Simulation summary

| Formula | System | Method | Remark | Core-level Ga 2p binding-energy shift (relative to its element's mean in the defect-free film) [eV] |
|---|---|---|---|---|
| InGaZnO₄ in the amorphous state | Ga atom (with a share of the trapped electrons; neighbours O at 1.88, 1.89 and 1.91 Å; nearest metal In at 2.79 Å; 3.29 Å from the defect) at interstitial H (charge -1; as a hydroxyl; nearest metals Ga at 2.6 Å, Zn at 2.6 Å, Zn at 2.8 Å, In at 2.9 Å and In at 3.1 Å) | LAK ΔSCF on r2SCAN geometries | not checked against measurements; a learned potential made the glass; metals trap two of the electrons, and in HSE06 such forms are almost never as stable as charge +1; without the cell's charged background, about 0.2 eV higher per unit of positive charge | -0.56 |